DFT results

Formula, Space group, Method, E_form [eV/atom]
RbBaHgBi intermetallic, #216, DFT-PBEsol, -0.59